compound  case  functional  remark  result
gaseous Si(NMe2)(OMe)2  name: (dimethylamido)dimethoxosilicon  binary-encounter-Bethe (BEB) theory on Hartree-Fock orbitals with an ωB97M-V threshold  not checked against measurements  total electron ionization (EI) cross-section maximum 18.7 Å²; position of the maximum in the electron ionisation cross-section 80 eV
gaseous CuF(dmap)  name: (1-dimethylamino-2-propoxo)fluorocopper  binary-encounter-Bethe (BEB) theory on Hartree-Fock orbitals with an ωB97M-V threshold  not checked against measurements; Hartree-Fock's electronic state may differ from DFT's  total electron ionization (EI) cross-section maximum 18.6 Å²; position of the maximum in the electron ionisation cross-section 92 eV
gaseous TiCp(NMe2)  name: (cyclopentadienyl)(dimethylamido)titanium  binary-encounter-Bethe (BEB) theory on Hartree-Fock orbitals with an ωB97M-V threshold  not checked against measurements; Hartree-Fock's electronic state may differ from DFT's  total electron ionization (EI) cross-section maximum 22.8 Å²; position of the maximum in the electron ionisation cross-section 74 eV
gaseous SiCl2(OMe)  name: dichloro(methoxo)silicon  binary-encounter-Bethe (BEB) theory on Hartree-Fock orbitals with an ωB97M-V threshold  not checked against measurements  total electron ionization (EI) cross-section maximum 12.7 Å²; position of the maximum in the electron ionisation cross-section 75 eV
gaseous Hf(NMe2)2(OMe)  name: bis(dimethylamido)(methoxo)hafnium  binary-encounter-Bethe (BEB) theory on Hartree-Fock orbitals with an ωB97M-V threshold  not checked against measurements; Hartree-Fock's electronic state may differ from DFT's  total electron ionization (EI) cross-section maximum 24.6 Å²; position of the maximum in the electron ionisation cross-section 75 eV
gaseous TiF4  name: titanium tetrafluoride  binary-encounter-Bethe (BEB) theory on Hartree-Fock orbitals with an ωB97M-V threshold  not checked against measurements; Hartree-Fock's electronic state may differ from DFT's  total electron ionization (EI) cross-section maximum 6.53 Å²; position of the maximum in the electron ionisation cross-section 126 eV
gaseous Hdmae  name: 2-dimethylaminoethanol  binary-encounter-Bethe (BEB) theory on Hartree-Fock orbitals with an ωB97M-V threshold  -  total electron ionization (EI) cross-section maximum 14.2 Å²
gaseous AuCl2  name: gold dichloride  binary-encounter-Bethe (BEB) theory on Hartree-Fock orbitals with an ωB97M-V threshold  not checked against measurements; Hartree-Fock's electronic state may differ from DFT's  total electron ionization (EI) cross-section maximum 10.7 Å²; position of the maximum in the electron ionisation cross-section 76 eV
gaseous H2CN  name: methaniminyl radical  binary-encounter-Bethe (BEB) theory on Hartree-Fock orbitals with an ωB97M-V threshold  -  total electron ionization (EI) cross-section maximum 3.99 Å²
gaseous TaF5(NMe3)  name: pentafluoro(trimethylamine)tantalum  binary-encounter-Bethe (BEB) theory on Hartree-Fock orbitals with an ωB97M-V threshold  not checked against measurements; Hartree-Fock's electronic state may differ from DFT's  total electron ionization (EI) cross-section maximum 16.8 Å²; position of the maximum in the electron ionisation cross-section 103 eV
gaseous Mo(PMe3)2  name: bis(trimethylphosphine)molybdenum  binary-encounter-Bethe (BEB) theory on Hartree-Fock orbitals with an ωB97M-V threshold  not checked against measurements; Hartree-Fock's electronic state may differ from DFT's  total electron ionization (EI) cross-section maximum 32.4 Å²; position of the maximum in the electron ionisation cross-section 64 eV
gaseous SF3  name: sulfur trifluoride  binary-encounter-Bethe (BEB) theory on Hartree-Fock orbitals with an ωB97M-V threshold  -  total electron ionization (EI) cross-section maximum 5.50 Å²
gaseous iPr-fmd  name: the neutral radical of the N,N'-diisopropylformamidinato ligand  binary-encounter-Bethe (BEB) theory on Hartree-Fock orbitals with an ωB97M-V threshold  -  total electron ionization (EI) cross-section maximum 20.8 Å²
gaseous RuCp  name: (cyclopentadienyl)ruthenium  binary-encounter-Bethe (BEB) theory on Hartree-Fock orbitals with an ωB97M-V threshold  not checked against measurements; Hartree-Fock's electronic state may differ from DFT's  total electron ionization (EI) cross-section maximum 17.9 Å²; position of the maximum in the electron ionisation cross-section 72 eV
gaseous WSF3  name: trifluorosulfidotungsten  binary-encounter-Bethe (BEB) theory on Hartree-Fock orbitals with an ωB97M-V threshold  not checked against measurements; Hartree-Fock's electronic state may differ from DFT's  total electron ionization (EI) cross-section maximum 9.55 Å²; position of the maximum in the electron ionisation cross-section 92 eV
gaseous InMe(tBu)  name: (tert-butyl)(methyl)indium  binary-encounter-Bethe (BEB) theory on Hartree-Fock orbitals with an ωB97M-V threshold  not checked against measurements  total electron ionization (EI) cross-section maximum 18.4 Å²; position of the maximum in the electron ionisation cross-section 72 eV
gaseous Si(NH2)  name: amidosilicon  binary-encounter-Bethe (BEB) theory on Hartree-Fock orbitals with an ωB97M-V threshold  not checked against measurements  total electron ionization (EI) cross-section maximum 6.74 Å²; position of the maximum in the electron ionisation cross-section 56 eV
gaseous MoHCl2  name: dichlorohydridomolybdenum  binary-encounter-Bethe (BEB) theory on Hartree-Fock orbitals with an ωB97M-V threshold  not checked against measurements; Hartree-Fock's electronic state may differ from DFT's  total electron ionization (EI) cross-section maximum 11.0 Å²; position of the maximum in the electron ionisation cross-section 72 eV
gaseous AlBr3(NCMe)  name: (acetonitrile)tribromoaluminium  binary-encounter-Bethe (BEB) theory on Hartree-Fock orbitals with an ωB97M-V threshold  not checked against measurements  total electron ionization (EI) cross-section maximum 20.5 Å²; position of the maximum in the electron ionisation cross-section 64 eV
gaseous GeCl2(OiPr)  name: dichloro(isopropoxo)germanium  binary-encounter-Bethe (BEB) theory on Hartree-Fock orbitals with an ωB97M-V threshold  not checked against measurements  total electron ionization (EI) cross-section maximum 17.7 Å²; position of the maximum in the electron ionisation cross-section 76 eV
gaseous Ir(C2H4)2  name: bis(ethylene)iridium  binary-encounter-Bethe (BEB) theory on Hartree-Fock orbitals with an ωB97M-V threshold  not checked against measurements; Hartree-Fock's electronic state may differ from DFT's  total electron ionization (EI) cross-section maximum 17.2 Å²; position of the maximum in the electron ionisation cross-section 72 eV
gaseous NiF2  name: nickel difluoride  binary-encounter-Bethe (BEB) theory on Hartree-Fock orbitals with an ωB97M-V threshold  not checked against measurements; Hartree-Fock's electronic state may differ from DFT's  total electron ionization (EI) cross-section maximum 4.72 Å²; position of the maximum in the electron ionisation cross-section 130 eV
gaseous Bi(NH2)2  name: diamidobismuth  binary-encounter-Bethe (BEB) theory on Hartree-Fock orbitals with an ωB97M-V threshold  not checked against measurements  total electron ionization (EI) cross-section maximum 10.0 Å²; position of the maximum in the electron ionisation cross-section 66 eV
gaseous InF2(NH2)  name: amidodifluoroindium  binary-encounter-Bethe (BEB) theory on Hartree-Fock orbitals with an ωB97M-V threshold  not checked against measurements  total electron ionization (EI) cross-section maximum 7.78 Å²; position of the maximum in the electron ionisation cross-section 106 eV